Simulation summary

When gaseous HfMe2⁻ (doublet, anion of: dimethylhafnium) is calculated with ωB97X-D3(BJ), the center-to-ligand Hf-C separation is 2.241 angstrom and the angle subtended at Hf by two C atoms is 133 degrees.

We ran ωB97X-D3(BJ) on the transition state of the gas-phase reaction Hf(CH3)2Cp2 + Si(NH2)4 → Hf(NHSi(NH2)3)(CH3)2Cp + CpH (singlet path; second reactant: a molecular model of an amino group; surface modeled: silicon nitride) (remark: another of the model's groups binds in the highest saddle, which may lie too low) and found that its bond-breaking Hf···C distance is 3.18 angstrom, its MBO of the breaking Hf–C bond is 0.39, its bond-breaking H···N distance is 1.37 angstrom, its MBO of the breaking H–N bond is 0.32, its r(Hf–N) for the bond being formed is 2.24 angstrom and its Mayer bond index for the forming Hf-N bond is 0.63.